Computed values

[r2SCAN+rVV10] hydrogen-passivated (2×1) reconstruction of the silicon (001) surface, outside the reaction site, reaction GeCl2(g) → GeCl2* (addition to dangling bonds; the Ge atom bridges the two sites) at the two atoms of one dimer (bare Si and bare Si), 2.36 nm² cell: TS bond distance Ge-Si, shorter of the two bonds formed in the reaction = 2.46 Å, TS bond distance Ge-Si, longer of the two bonds formed in the reaction = 2.80 Å, lower bound on the TS imaginary frequency = 104 1/cm